Calculated properties

r2SCAN+D3(BJ) predicts that CaSb₂F₁₂ (space group C2) has a calculated largest spacing between adjacent energy levels near the Fermi level of 5.785 eV and a calculated electronic gap between occupied and empty levels of 5.785 eV. hybrid DFT (HSE06) predicts that oxygen-site sulfur (next to 2 Ca and 2 Hf) in orthorhombic calcium hafnium oxide (space group Pnma) (1 out of 24) has a calculated largest spacing between adjacent energy levels near the Fermi level of 5.322 eV and a calculated electronic gap between occupied and empty levels of 5.322 eV. r2SCANh predicts that oxygen-site fluorine (site 4 of 4) in CaCuW₂O₈ (space group P1̄) (1 out of 32) (remark: doubtful) has a calculated largest spacing between adjacent energy levels near the Fermi level of 1.784 eV. DFT (r2SCAN) gives a neutral thallium vacancy in Tl₂PdBr₄ (space group P4/mmm) (28-atom supercell) (remark: doubtful: the result may have an error that comes from the set-up or the analysis) a calculated largest spacing between adjacent energy levels near the Fermi level of 0.997 eV.